DFT results

amorphous InGaZnO4 (cooled at 3 K/ps), O atom (bonded to 2 Ga and 1 Zn; 3.51 Å from the defect) at interstitial H (charge -1; as a hydroxyl; nearest metals Ga at 2.4 Å, Zn at 2.5 Å, Ga at 2.5 Å, Zn at 2.7 Å and Zn at 2.8 Å)
functional: r2SCAN
remark: such values missed their lab check; a learned potential made the glass; it may ionize in a larger cell; metals trap two of the electrons, and in HSE06 such forms are almost never as stable as charge +1; includes a lasting rearrangement of the glass
quadrupole coupling C_Q of ¹⁷O: 5.02 MHz
field-gradient asymmetry η: 0.46